Simulation summary

Q: What does rev-vdW-DF2 give for the reaction CH2CH* → CH2C* + H* on Al-terminated NiAl(100) (remark: not checked against measurements)?
A: The reaction energy for separately adsorbed reactants and products is 0.22 eV.

Q: What does optB88-vdW//rev-vdW-DF2 give for the reaction CH3OH* + Cl* → CH3O* + HCl* on Rh(211) precovered with 5.6 Cl per nm² (1.07 nm² cell) (remark: not checked against measurements)?
A: The reaction energy for separately adsorbed reactants and products is 0.84 eV.

Task: estimate the r2SCAN+rVV10//rev-vdW-DF2 result for BH3* + I* -> BH2* + HI* on Cu (111) (remark: not checked against measurements).
Answer: reaction energy for separately adsorbed reactants and products 2.38 eV

Task: estimate the r2SCAN+rVV10//rev-vdW-DF2 result for the MoSi2(110) surface step MoO2I2(a) → MoOI2(a) + O(a) (tetragonal phase, Mo/Si-terminated) (remark: this method puts whole depositions too far uphill).
Answer: reaction energy for separately adsorbed reactants and products -0.51 eV